First-principles data

O2I (No. 14), neutral oxygen vacancy (site 1 of 4), 24-atom cell, O-rich
functional: rVV10
ΔEf: 1.47 eV

CaMg2LaAg4 (No. 166), neutral lanthanum vacancy, 32-atom cell, from the pure elements
functional: TM
remark: doubtful: it includes the strain energy of another functional's geometry
ΔEf: 1.71 eV

MgRhCu2 (No. 123), neutral nitrogen interstitial, 32-atom cell, from the pure elements
functional: PET-MAD-S 1.6 (machine-learned potential)
ΔEf: 0.74 eV

Au5Ag2Cu (C2/m), neutral Cu vacancy, 32-atom cell, from the pure elements
functional: PET-MAD-S 1.6 (machine-learned potential)
ΔEf: 0.46 eV

Ni3Cu2Al (P-3), neutral H interstitial, 36-atom cell, from the pure elements
functional: PET-OMat-S (machine-learned potential)
ΔEf: -0.41 eV

Sc3As2Te (No. 139), neutral tellurium on the arsenic site, 30-atom cell, from the pure elements
functional: LDA
remark: doubtful: it includes the strain energy of another functional's geometry
ΔEf: 0.00 eV

NbFeRh6 (No. 123), neutral rhodium vacancy (site 2 of 2), 32-atom cell, from the pure elements
functional: PBEsol
ΔEf: 2.63 eV

ordered Cs0.5Rb0.5S (No. 44), neutral cesium vacancy, 32-atom cell, from the pure elements
functional: LDA
remark: doubtful: it includes the strain energy of another functional's geometry
ΔEf: 3.02 eV

MgLaPd2Ga (No. 119), neutral gallium vacancy, 25-atom cell, from the pure elements
functional: PBEsol
ΔEf: 1.58 eV

InB4Sb5 (No. 8), neutral lithium interstitial, 30-atom cell, from the pure elements
functional: PET-OMAD-S (machine-learned potential)
ΔEf: -0.04 eV

ordered CdSe0.625Te0.375 (No. 156), neutral selenium vacancy (site 3 of 5), 48-atom cell, from the pure elements
functional: PBEsol
ΔEf: 2.72 eV

PdNi3GeSi3 (No. 6), neutral germanium vacancy, 32-atom cell, from the pure elements
functional: r2SCAN
ΔEf: 1.16 eV

LaScNiS3 (No. 11), neutral nickel vacancy, 24-atom cell, from the pure elements
functional: HSE06
remark: doubtful: it includes the strain energy of another functional's geometry
ΔEf: -0.08 eV

K2NaRhH6 (P-3m1), neutral K interstitial, 30-atom cell, from the pure elements
functional: LAK
remark: doubtful: it includes the strain energy of another functional's geometry
ΔEf: 1.36 eV

Au6Si (No. 123), neutral silicon vacancy, 28-atom cell, Si-rich
functional: PBEsol
remark: doubtful
ΔEf: 0.94 eV

UFe3B2 (No. 191), neutral boron vacancy, 36-atom cell, from the pure elements
functional: HSE06
remark: doubtful: it includes the strain energy of another functional's geometry
ΔEf: 3.88 eV

Ni3ZnSi2 (No. 191), neutral zinc vacancy, 36-atom cell, from the pure elements
functional: WC
remark: doubtful: it includes the strain energy of another functional's geometry
ΔEf: 2.14 eV

PdF3 (No. 167), neutral fluorine vacancy, 32-atom cell, Pd-rich
functional: LDA
remark: doubtful: it includes the strain energy of another functional's geometry
ΔEf: 1.03 eV

Mg3RhPt2In3 (No. 157), neutral platinum on the rhodium site, 54-atom cell, from the pure elements
functional: HSE06
remark: doubtful: it includes the strain energy of another functional's geometry
ΔEf: -0.19 eV

Ga7P2AsSb4 (R3m), neutral P vacancy (site 2 of 2), 42-atom cell, from the pure elements
functional: PET-MAD-S 1.6 (machine-learned potential)
ΔEf: 2.59 eV

Ti4ZnInO2 (No. 187), neutral titanium on the indium site, 32-atom cell, from the pure elements
functional: LDA
remark: doubtful: it includes the strain energy of another functional's geometry
ΔEf: -0.18 eV

Y2Au4Zn5 (No. 69), neutral gold on the zinc site (site 3 of 3), 33-atom cell, from the pure elements
functional: PBEsol
ΔEf: 0.27 eV

Zr7As4 (No. 2), neutral arsenic vacancy (site 3 of 4), 44-atom cell, Zr-rich
functional: LDA
remark: doubtful: it includes the strain energy of another functional's geometry
ΔEf: 1.85 eV

Ga3AlN3P (No. 156), neutral nitrogen vacancy (site 2 of 6), 48-atom cell, from the pure elements
functional: mBEEF
remark: doubtful: it includes the strain energy of another functional's geometry
ΔEf: 5.91 eV

ordered Mg0.5Zn0.5Ga2O4 (No. 160), neutral oxygen vacancy (next to 3 Ga and 1 Mg), 28-atom cell, from the pure elements
functional: TM
remark: doubtful: it includes the strain energy of another functional's geometry
ΔEf: 4.91 eV

KP2BiS6 (No. 4), neutral phosphorus vacancy (site 2 of 2), 40-atom cell, from the pure elements
functional: PBEsol
ΔEf: 2.18 eV

Sr3Ca4Zn (No. 123), neutral calcium on the strontium site (site 1 of 2), 32-atom cell, from the pure elements
functional: PET-MAD-S 1.6 (machine-learned potential)
ΔEf: -0.02 eV

YLuGe2O7 (No. 5), neutral germanium vacancy, 33-atom cell, from the pure elements
functional: PBEsol
ΔEf: 12.34 eV

ordered Hg0.25Zn0.75S0.75Se0.25 (No. 160), neutral selenium on the sulfur site (site 5 of 6), 48-atom cell, from the pure elements
functional: mBEEF
remark: doubtful: it includes the strain energy of another functional's geometry
ΔEf: 0.28 eV

SrRuTeO6 (No. 149), neutral oxygen vacancy, 27-atom cell, from the pure elements
functional: HSE06
ΔEf: 2.94 eV

LaCuAuGe2 (No. 119), neutral lanthanum self-interstitial, 25-atom cell, from the pure elements
functional: r²SCAN-L
remark: doubtful: it includes the strain energy of another functional's geometry
ΔEf: 3.74 eV

Na2AgP (No. 63), neutral hydrogen interstitial, 32-atom cell, from the pure elements
functional: rev-vdW-DF2
remark: doubtful: it includes the strain energy of another functional's geometry
ΔEf: 0.78 eV